DFT results

At the r2SCAN+rVV10 shifted to the HSE06 gap level, triclinic OsY6I10 in P-1 shows a refractive index at 589 nm (at 29° from b) of 2.54, a refractive index at 589 nm (at 41° from a) of 2.82 and a refractive index at 589 nm (at 18° from c) of 2.91.
At the r2SCAN shifted to the HSE06 gap level, Ca2RuSbO6 in P21/c shows a refractive index at 589 nm (perpendicular to the bc plane) of 2.41, a refractive index at 589 nm (along c) of 2.57 and a refractive index at 589 nm (along b) of 2.58.
At the r2SCAN+rVV10 shifted to the HSE06 gap level, tetragonal ZrSrBaS4 in I4mm shows a refractive index at 589 nm (across c) of 2.84 and a refractive index at 589 nm (along c) of 2.81.
According to r2SCAN shifted to the HSE06 gap, tetragonal Cr2AgPmO8 in I-4m2 has a refractive index at 589 nm (across c) of 2.32 and a refractive index at 589 nm (along c) of 2.45.
According to r2SCAN+rVV10 shifted to the HSE06 gap, KYCdBr6 in P-31c has a refractive index at 589 nm (across c) of 1.86 and a refractive index at 589 nm (along c) of 1.83.
At the r2SCAN shifted to the HSE06 gap level, monoclinic Mg3Ba2H10 in C2/m shows a refractive index at 589 nm (at 45° from c) of 2.02, a refractive index at 589 nm (at 23° from a) of 2.03 and a refractive index at 589 nm (along b) of 2.04.
At the r2SCAN shifted to the HSE06 gap level, monoclinic LiMoO6P in P21/c shows a refractive index at 589 nm (at 20° from a) of 1.85, a refractive index at 589 nm (along b) of 1.90 and a refractive index at 589 nm (at 24° from c) of 1.99.
According to r2SCAN+rVV10 shifted to the HSE06 gap, orthorhombic Pt2PdCs2S4 in Fmmm has a refractive index at 589 nm (along a) of 2.71, a refractive index at 589 nm (along b) of 2.84 and a refractive index at 589 nm (along c) of 2.88.
According to r2SCAN+U shifted to the HSE06 gap, Li3Cr4O8 in R-3m has a refractive index at 589 nm (across c) of 3.38 and a refractive index at 589 nm (along c) of 2.12.
According to r2SCAN shifted to the HSE06 gap, Li3RhO3 in R-3 has a refractive index at 589 nm (across c) of 2.26 and a refractive index at 589 nm (along c) of 2.14.
At the r2SCAN+rVV10 shifted to the HSE06 gap level, CsLiCeSe3 in P21/m shows a refractive index at 589 nm (at 27° from a) of 2.39, a refractive index at 589 nm (at 46° from c) of 3.20 and a refractive index at 589 nm (along b) of 3.24.
At the r2SCAN+U shifted to the HSE06 gap level, triclinic Ti8MgO16 in P1 shows a refractive index at 589 nm (at 40° from c) of 1.90, a refractive index at 589 nm (at 33° from b) of 1.99 and a refractive index at 589 nm (at 24° from a) of 2.16.
At the r2SCAN shifted to the HSE06 gap level, Sr2Ge2S5 in P21/c shows a refractive index at 589 nm (at 8° from c) of 2.45, a refractive index at 589 nm (along b) of 2.48 and a refractive index at 589 nm (nearly perpendicular to the bc plane) of 2.49.
At the r2SCAN+rVV10 shifted to the HSE06 gap level, triclinic C12H12Cl2CoN2 in P-1 shows a refractive index at 589 nm (at 42° from a) of 1.63, a refractive index at 589 nm (at 31° from c) of 1.77 and a refractive index at 589 nm (at 49° from b) of 1.81.
At the r2SCAN shifted to the HSE06 gap level, orthorhombic copper silver selenide (AgCuSe) in Pnma shows a refractive index at 589 nm (along a) of 3.52, a refractive index at 589 nm (along b) of 3.70 and a refractive index at 589 nm (along c) of 3.61.
According to r2SCAN+rVV10 shifted to the HSE06 gap, monoclinic metatelluric acid (H2TeO4) in Pc has a refractive index at 589 nm (at 13° from a) of 1.84, a refractive index at 589 nm (along b) of 1.85 and a refractive index at 589 nm (at 11° from c) of 1.89.
At the r2SCAN+rVV10 shifted to the HSE06 gap level, orthorhombic PuHgCsSe3 in Cmcm shows a refractive index at 589 nm (along a) of 2.91, a refractive index at 589 nm (along b) of 2.45 and a refractive index at 589 nm (along c) of 2.86.
According to r2SCAN shifted to the HSE06 gap, orthorhombic sodium tetrahydrogallate (NaGaH4) in Cmcm has a refractive index at 589 nm (along a) of 1.70, a refractive index at 589 nm (along b) of 1.72 and a refractive index at 589 nm (along c) of 1.68.
According to r2SCAN+rVV10 shifted to the HSE06 gap, monoclinic N2H10P2O8 in P21/c has a refractive index at 589 nm (at 36° from c) of 1.55, a refractive index at 589 nm (along b) of 1.57 and a refractive index at 589 nm (at 25° from a) of 1.58.
At the r2SCAN+rVV10 shifted to the HSE06 gap level, triclinic C4H6CoN14 in P-1 shows a refractive index at 589 nm (at 32° from b) of 1.66, a refractive index at 589 nm (at 31° from a) of 1.85 and a refractive index at 589 nm (at 27° from c) of 2.01.
According to r2SCAN+rVV10 shifted to the HSE06 gap, triclinic C11H15ClN4O2 in P-1 has a refractive index at 589 nm (at 50° from c) of 1.57, a refractive index at 589 nm (at 42° from c) of 1.86 and a refractive index at 589 nm (at 29° from b) of 2.28.
According to r2SCAN shifted to the HSE06 gap, TlOsF6 in R-3m has a refractive index at 589 nm (across c) of 1.71 and a refractive index at 589 nm (along c) of 1.72.
At the r2SCAN+rVV10 shifted to the HSE06 gap level, tetragonal Ca2Rb3I2Cl5 in I4/mmm shows a refractive index at 589 nm (across c) of 1.72 and a refractive index at 589 nm (along c) of 1.75.
At the r2SCAN shifted to the HSE06 gap level, monoclinic Zr4Ag2K3F23 in P21/c shows a refractive index at 589 nm (along b) of 1.56, a refractive index at 589 nm (at 38° from c) of 1.57 and a refractive index at 589 nm (at 31° from a) of 1.64.